Simulation summary

formula	case	functional	remark	result
the gas-phase oxidative addition Ru(acac)2(CO) + HI → RuH(acac)2I(CO)	acac: acetylacetonate	ωB97M-V//ωB97X-D3(BJ)	this method missed its lab check on transition metals' reaction enthalpies; a species has a lower, rearranged form	enthalpy of reaction at 298 K 0.4 kJ mol⁻¹; ΔrG(100 °C, 1 bar) 56.2 kJ mol⁻¹; ΔrG(200 °C, 1 bar) 71.5 kJ mol⁻¹; ΔrG(300 °C, 1 bar) 86.9 kJ mol⁻¹; ΔrG(400 °C, 1 bar) 102.2 kJ mol⁻¹
amorphous phase of In-Ga-Zn-O with 2:3:1 cation stoichiometry	Ga atom (bonded to 4 O; 3.60 Å from the defect) at an O vacancy (charge 0; the missing O was bonded to 1 In and 2 Ga; nearest metals Ga at 1.6 Å, In at 1.7 Å, Ga at 2.8 Å, Ga at 3.2 Å and Ga at 3.6 Å)	LAK on r2SCAN geometries	such values missed their lab check; a learned potential made the glass; includes a lasting rearrangement of the glass	⁷¹Ga C_Q -15.4 MHz
amorphous Ga-Zn oxide (Ga:Zn = 5:1)	Ga atom (neighbours O at 1.85, 1.89, 1.92, 1.93 and 2.14 Å; nearest metal Ga at 2.90 Å; 6.91 Å from the defect) at an O vacancy holding one H (charge 0; as H on metal; the missing O was bonded to 2 Ga and 1 Zn; nearest metals Ga at 1.6 Å, Zn at 2.1 Å, Ga at 2.8 Å, Ga at 3.1 Å and Ga at 3.2 Å)	r2SCAN	not checked against measurements; a learned potential made the glass; this method's Ga and In couplings were 30 to 70% too small in two measured radicals; the isotropic part lacks core polarization; this form is never the stable one in HSE06	⁶⁹Ga isotropic HFC constant 109 MHz; smallest-magnitude principal component of the ⁶⁹Ga HFC tensor 106 MHz; intermediate-magnitude ⁶⁹Ga A-tensor principal component 107 MHz; largest-magnitude principal value of the ⁶⁹Ga hyperfine tensor 115 MHz
CH3N(CH3)CHCH2 on the Al-terminated (10-11) surface of Ni2Al3	-	rev-vdW-DF2	this method missed its lab check	ΔE_ads (negative for stable adsorption) -2.22 eV; formation energy E_f with respect to gaseous CH4, NH3 and H2 2.20 eV
OOH on PF3-precovered Rh(111) (3.0 PF3/nm²)	1.01 nm² cell	optB88-vdW//rev-vdW-DF2	the same calculation in rev-vdW-DF2 missed its lab check on clean surfaces; an adsorbed state may be short-lived; a bond is so stretched that an adsorbate may be little more than its pieces; includes a transfer of charge that depends on the cell, and is probably overstated	E_ads − E_ads(clean surface), positive if weaker -0.04 eV
β-Si3N4(0001) at surface densities of 6.0 F nm⁻² and 6.0 NH nm⁻²	etch step (*N)SiF3 + HF(g) + NH3(g) → *NH + NH3(g) + SiF4(g) (HF breaking the last Si-N back bond, with NH3 as the proton's relay; once the site has reacted with 2 HF), 1.50 nm² cell	RPBE//r2SCAN+rVV10	not checked against measurements	energy of co-adsorption of both molecules prior to reaction (exothermic negative) -0.63 eV; relative energy of the separated products (separated reactants = 0) -1.35 eV; adsorbed product complex energy with respect to the isolated reactants -1.20 eV; ΔE_des for removal of both gas-phase products -0.15 eV
otherwise clean Si0.25Ge0.75(001)-2×1	band of the Si-H stretch of SiH bonded to two Ge and Si (one mode per cell) at the reacting site before the step H* + H* → H2(g) (at neighbouring atoms of two dimers in one row (Si-H and Si-H)), 2.5 nm² cell	PBEsol	not checked against measurements	IIR per cell (E ⊥ surface) 13 km/mol
m-hafnia	Cu-La pair (Cu_i–La_Hf), charge -1, spin 1/2, about C1 symmetry, nucleus: Hf with 7 O at 2.10 to 2.26 Å and 1 Cu at 2.69 Å, 2.69 Å from the atom with the most spin	PBEsol on HSE06 geometries	hardly checked against measurements for such a metal; this charge is never the stable one; the orbital term is left out, and may be large; the isotropic part lacks core polarization	isotropic hyperfine coupling constant of ¹⁷⁷Hf 0.88 MHz; axial part (A∥ − A_iso)/2 of the ¹⁷⁷Hf hyperfine tensor 3.33 MHz